corundum-type Ti2O3 (space group R-3c) was studied in r²SCAN, where its bulk modulus equals 231 GPa. In experiments on it, the bulk modulus is 207.6 GPa (adiabatic).
Ti4VCo2B12 (space group Immm) was studied in r²SCAN, where its bulk modulus equals 276 GPa.
Within r²SCAN+rVV10, InAlNbTe5 (space group P2) is found to have a mass per unit volume of 5.42 g/cm3, a formation energy ΔE_cp relative to the most competing phases of 25 meV/atom and a crystal binding energy relative to isolated atoms of 3.69 eV atom⁻¹.
A (101)-oriented surface of Ti4CrMnInAl (space group Pmm2) was studied in r²SCAN, where its surface energy σ equals 2.1 J m-2.
OsNbO4 (space group Pc) was studied in r²SCAN, where its ΔE_f equals -2.0 eV atom⁻¹.
Mn2FeNi9 (space group P-3m1) (transition: Curie) was studied in r²SCAN linear response, Monte Carlo, where its Curie temperature from linear-response exchange parameters equals 1703 K.
Within r²SCAN+rVV10, ZrW2O7 (space group P-1) is found to have a mass per unit volume of 8.01 g/cm3, a formation energy ΔE_cp relative to the most competing phases of 47 meV/atom, a crystal binding energy relative to isolated atoms of 6.96 eV atom⁻¹ and a density of states at the Fermi level of 0.06 per eV per atom.
Within r²SCAN, Zn3In2N4 (space group R-3m) is found to have a mass per unit volume of 6.22 g/cm3, a formation energy ΔE_cp relative to the most competing phases of 43 meV/atom, a crystal binding energy relative to isolated atoms of 3.17 eV atom⁻¹ and a density of states at the Fermi level of 0.01 per eV per atom.
SrIrO4 (space group P-1) was studied in r²SCAN, where its mass per unit volume equals 6.75 g/cm3 and its crystal binding energy relative to isolated atoms equals 4.97 eV atom⁻¹.
As2Se2S (space group C2/m) was studied in r²SCAN+rVV10, where its computed energy gap equals 0.8 eV. In the lab, As2Se2S (amorphous) shows an optical gap of 1.62 eV (298 K, glass; edge at 15% transmission, 0.178 cm thick (absorption about 8 cm-1), optical transmission).
Ta3N4 (space group Amm2) was studied in r²SCAN, where its mass per unit volume equals 13.69 g/cm3, its formation energy ΔE_cp relative to the most competing phases equals 45 meV/atom, its crystal binding energy relative to isolated atoms equals 7.41 eV atom⁻¹ and its density of states at the Fermi level equals 0.19 per eV per atom.
HC(NH2)2FeS2 (space group P-1) was studied in r²SCAN+rVV10, where its bulk modulus equals 19 GPa.
Mo5Si2 (space group P-1) was studied in r²SCAN, where its magnetic moment per atom equals 0.0 μ_B/atom.
Li10Fe6V(PO4)8 (space group P1) (element: Li) was studied in r²SCAN+U, where its computed E_g of the Li-free host equals 0.00 eV.
Sc3Se5 (space group C2/m) was studied in r²SCAN+rVV10, where its mass per unit volume equals 4.59 g/cm3 and its crystal binding energy relative to isolated atoms equals 5.08 eV atom⁻¹.
Within r²SCAN, TaIrB (space group Pnma) is found to have a mass per unit volume of 17.03 g/cm3, a formation energy ΔE_cp relative to the most competing phases of 125 meV/atom, a crystal binding energy relative to isolated atoms of 7.74 eV atom⁻¹ and a density of states at the Fermi level of 0.48 per eV per atom.
Within r²SCAN, MoNi4P (space group C2/m) is found to have a cell volume per atom of 11 Å³ per atom.
SrLaFeWO6 (space group P2_1/m) was studied in r²SCAN+U, where its modulus of rigidity equals 60 GPa and its E equals 157 GPa.
Within r²SCAN+rVV10, ZrSiSe4 (space group P2_1/c) is found to have a ΔE_f of -1.0 eV atom⁻¹.
Within r²SCAN, a (112)-oriented surface of TaNiB (space group Pnma) (nonmagnetic calculation) is found to have a work function φ of 4.6 eV.
Within GGA-PBEsol, TiTa7Fe4Ir6Sn8 (space group P-4m2) is found to have a mass per unit volume of 13.09 g/cm3, a formation energy ΔE_cp relative to the most competing phases of 41 meV/atom and a density of states at the Fermi level of 0.10 per eV per atom.
Within r²SCAN, Sr4CoFeN4 (space group Cm) is found to have a magnetic moment per atom of 0.0 μ_B/atom.
Ba2CuSe3 (space group Pnma) was studied in r²SCAN, where its ΔE_f equals -1.6 eV atom⁻¹.
Within r²SCAN+rVV10, CuAuSe2 (space group C2/m) is found to have a mass per unit volume of 8.85 g/cm3 and a density of states at the Fermi level of 0.264 per eV per atom.
Co6InN3 (space group P-4m2) was studied in r²SCAN (remark: the magnetic order is undecided), where its magnetic moment per atom equals 0.0 μ_B/atom.
Zr2Pt2GeSi (space group P2_1/m) was studied in r²SCAN with spin-orbit coupling, where its electronic band gap (r2SCAN meta-GGA, SOC included) equals 0.00 eV.
Within r²SCAN, WNF (space group I4_1/a) is found to have a ΔE_f of -1.3 eV atom⁻¹.
Within r²SCANh, MgBeH4 (space group Cmcm) is found to have a mean reaction energy for full H2 release of 0.56 eV per molecule and a maximum mass loss as H2 of 10.80 %.
Within r²SCAN+rVV10, HgC6As (space group P3) is found to have a magnetic moment per atom of 0.0 μ_B/atom.
Li3Sc3MgCu4Ga4 (space group R3m) was studied in GGA-PBEsol, where its bulk modulus equals 80 GPa.
Within AFQMC on the volume (with the RPA's size correction and r²SCAN's curve), ZrGeSiO6 (space group P312) is found to have an AFQMC equilibrium volume of 9.89 Å³ per atom and a bulk modulus K calculated with AFQMC of 253 GPa.
TiTcO4 (space group I4_1md) was studied in r²SCAN+U, where its ΔE_f equals -2.5 eV atom⁻¹.